Calculated properties

r²SCAN run on Zr_Zn-doped Zn2SnO4 (P4122) at 6.25% site fraction, 1.5×10²¹ Zr/cm³, neutral dopant in a periodic supercell, site coordinated by 6 O, undoped r2SCAN lattice parameters, site symmetry 2, without SOC (remark: not checked against measurements; another form is close in energy, and other methods may prefer it) finished: mean height above the valence-band top of the Zr d level resonant with the conduction band = 4.72 eV, lowest energy of the zirconium d level in the conduction band, referenced to the top of the valence band = 4.25 eV, highest energy of the Zr d manifold in the CB relative to the VB edge = 5.06 eV, Zr d-level occupancy (level in the CB) = 0.0 %, Zr character of the Zr d level in the conduction band = 57 %
TASK on r²SCAN geometries run on Zr_Sn-doped Zn2SnO4 (P4122) at 25% site fraction, 3.1×10²¹ Zr/cm³, without spin-orbit coupling, periodic arrangement of neutral dopant atoms, undoped bulk r2SCAN cell dimensions (remark: not checked against measurements) finished: mean height above the valence-band top of the Zr d level resonant with the conduction band = 5.81 eV, lowest energy of the zirconium d level in the conduction band, referenced to the top of the valence band = 5.11 eV, highest energy of the Zr d manifold in the CB relative to the VB edge = 6.40 eV, Zr d-level occupancy (level in the CB) = 0.0 %, Zr character of the Zr d level in the conduction band = 66 %